amorphous SiO2 with 4.1 OH per nm², O atom (in a molecule with no bond to the surface; bonded to H and C; donating an H bond to O) of intact adsorbed EtCOOH, coverage 0.69 per nm²; r²SCAN ΔSCF on r²SCAN+rVV10 geometries (remark: not checked against measurements; one small patch, and a learned potential made the glass; the surface is metastable, as it has a lower form); core-level O 1s binding-energy shift (relative to O bonded to H and C in gaseous EtCOOH): -0.81 eV; initial-state part of the O 1s shift (relative to O bonded to H and C in gaseous EtCOOH): 0.20 eV; final-state (screening) part of the O 1s shift (relative to O bonded to H and C in gaseous EtCOOH): -1.01 eV
the CsCl-type RuAl(110) / about 10 Å of melt-quenched TiN / CsCl-type RuAl(110) junction, the lowest in energy of 3 small samples, listed from the bottom up, close-packed rows parallel; r2SCAN (remark: this method missed its lab check; a learned potential made the glass); rigid work of separation (at the weakest rigid cut): 4.20 J/m²; relaxed work of separation (at the weakest rigid cut): 2.68 J/m²; rigid work of separation (between the lower RuAl and the TiN): 4.24 J/m²; rigid work of separation (between the TiN and the upper RuAl): 4.20 J/m²